First-principles data

## β-Si3N4 (0001) facet functionalized with NH2 at 6.0/nm² and NH at 6.0/nm², surface N atom (bonded to 2 H and Si, and to Zn of the adsorbate; level with the adsorbate-free surface's top heavy atom) beside intact adsorbed ZnEt2, surface coverage 0.67 nm⁻²
HSE06 ΔSCF on r²SCAN+rVV10 geometries results
remark: its lab check passed, but had no case like this
N 1s BE (vs. E_vac of the adsorbate-free surface, one-point calibration to experiment): 402.39 eV
ΔBE(N 1s) vs. the substrate peak: 1.96 eV

## (101) face of alpha-cristobalite (SiO2) bearing 4.9 NH2 groups per square nanometer, surface N atom (bonded to H and Si, and to Hf of the adsorbate; 0.4 Å below the adsorbate-free surface's top heavy atom) beside the adsorbed product of the step N-H* + HfCl4 → N-HfCl3* + HCl, surface coverage 0.61 nm⁻²
HSE06 ΔSCF on r²SCAN+rVV10 geometries results
remark: its lab check passed, but had no case like this; one of several forms of this termination; the surface is metastable, as it has a lower form; the product may have lower forms
N 1s BE (vs. E_vac of the adsorbate-free surface, one-point calibration to experiment): 401.47 eV